{"compound": "SrSiAs₂O₈", "system": "(100)-cut slab, thickness ≈ 12 Å, indices referred to the ordered cell, S substituted for the outermost O", "method": "DFT-r2SCAN", "work function [eV]": 7.0}
{"compound": "ordered TiNiCuIn₀.₅Al₀.₅", "space_group": "P-4m2", "system": "neutral V_{Ti} (14-fold site), 32-site supercell, all Δμ = 0 relative to the elemental phases", "method": "DFT-PBEsol", "defect formation energy [eV]": 2.3}
{"compound": "TaIrCu3Ni", "space_group": "R3m", "method": "SevenNet-l3i5 (machine-learned potential)", "volume [Å³/atom]": 13}
{"compound": "CaPd₄In₂", "system": "(100)-cut slab, thickness ≈ 8 Å, indices referred to the ordered cell, Tl substituted for the outermost In", "method": "DFT-r2SCAN", "work function [eV]": 4.1}
{"compound": "CsGeSbBr₆", "space_group": "P312", "method": "DFT-PBEsol", "elastic constant C33 [GPa]": 11.80, "elastic constant C44 [GPa]": 4.88, "Poisson's ratio (Hill average)": 0.360, "longitudinal speed of sound in a polycrystal [km/s]": 2.120, "transverse speed of sound in a polycrystal [km/s]": 0.992, "elastic Debye temperature [K]": 97.25}
{"compound": "HfAlC₂", "space_group": "P4/mmm", "system": "neutral V_{Hf}, cell size N_atoms = 32", "method": "DFT-HSE06", "density of states within about 0.4 eV of the Fermi level [states/eV per atom]": 0.452}
{"compound": "SiGe", "space_group": "Amm2", "system": "neutral Ge interstitial, under +1.5% of biaxial strain in the (10-10) plane, 32-atom cell", "method": "optB86b-vdW", "computed gap between filled and empty levels [eV]": 0.000}
{"compound": "VTa3NbC5", "space_group": "R3m", "system": "neutral Ta vacancy (site 2 of 3), 40-atom cell", "method": "DFT-PBEsol", "density of states within about 0.4 eV of the Fermi level [states/eV per atom]": 0.330}
{"compound": "PtPd₃Cu₃", "space_group": "R-3", "system": "neutral Pd_{Pt}, cell size N_atoms = 28", "method": "DFT-r2SCAN", "density of states within about 0.4 eV of the Fermi level [states/eV per atom]": 0.870}
{"compound": "Hf₃S₂SeTe₃", "space_group": "Cm", "method": "TM", "remark": "doubtful: it includes the strain energy of another functional's geometry", "energy of formation [eV/atom]": -1.2}
{"compound": "ordered Cd₀.₈Zn₀.₂Te", "space_group": "I-4", "method": "DFT-HSE06", "energy of formation [eV/atom]": -0.6}
{"compound": "Ca₂Zn₂AsPH₂", "space_group": "Cm", "method": "DFT (LDA)", "remark": "doubtful: it includes the strain energy of another functional's geometry", "energy of mixing from CaZnPH and CaZnAsH in the P63mc structure [meV/atom]": 1.749}
{"compound": "Cs₂NaTiF₆ (110) surface", "space_group": "Fm-3m", "system": "9.3 Å slab", "method": "DFT-PBEsol", "ionization energy [eV]": 2.1}
{"compound": "K2PdHg2Cl8", "space_group": "C2/m", "method": "evGW0@r2SCAN", "computed band gap [eV]": 4.8}
{"compound": "AuGa5Te8", "space_group": "C2", "system": "neutral Te interstitial, 56-atom cell, from the pure elements", "method": "DFT-PBEsol", "defect formation energy [eV]": 1.6}
{"compound": "SnS2", "space_group": "R-3m", "system": "Lu substituting for Sn (site 1 of 2), 1 in 12", "method": "rVV10", "remark": "doubtful: the moment doesn't fit the electron count, so bands are partly filled on this k-mesh", "computed widest gap near the Fermi level [eV]": 0.667, "computed gap between filled and empty levels [eV]": 0.000, "lab value": "SnS2 (P-3m1): band gap = 2.2 eV (n-type)"}
{"compound": "Cr8BC3", "space_group": "P422", "method": "SevenNet-l3i5 (machine-learned potential)", "shear modulus (Hill average) [GPa]": 136.7, "Young's modulus (Hill average) [GPa]": 355.5, "highest zone-centre vibration of the computed cell [cm⁻¹]": 576.9, "energy of mixing from Cr2B and Cr2C in the I4/mcm structure [meV/atom]": 7.219, "Poisson's ratio (Hill average)": 0.300, "longitudinal speed of sound in a polycrystal [km/s]": 8.263}
{"compound": "Ag₂CdP₂S₆", "space_group": "C2/c", "system": "2D slab, 2 ML", "method": "rVV10", "ionization energy [eV]": 6.3}
{"compound": "TaNi₄Ga (100) surface", "space_group": "C2/m", "system": "4.2 Å slab", "method": "DFT-HSE06", "remark": "doubtful: it includes the strain energy of another functional's geometry", "surface energy [J/m2]": 1.9}
{"compound": "CaAu2GaAl", "space_group": "P4/nmm", "method": "DFT-PBEsol", "remark": "without LO-TO splitting", "top optical phonon [cm-1]": 287}
{"compound": "Ta₁₆AgAu", "space_group": "C2/m", "method": "DFT-HSE06", "density of states within about 0.4 eV of the Fermi level [states/eV per atom]": 0.654}
{"compound": "BaLaAuTe3", "space_group": "Cmcm", "system": "neutral Te-on-Au antisite, 36-atom cell, from the pure elements", "method": "r2SCAN+D3(BJ)", "defect formation energy [eV]": 1.6}
{"compound": "Fe₂TlS₂", "space_group": "I4/mmm", "system": "neutral S_{Tl}, 25-site supercell, all Δμ = 0 relative to the elemental phases", "method": "DFT-r2SCAN", "defect formation energy [eV]": 0.5}
{"compound": "NbRh₅In₄", "space_group": "P4/mmm", "method": "MACE-MPA-0 (machine-learned potential)", "remark": "without LO-TO splitting", "top optical phonon [cm-1]": 176}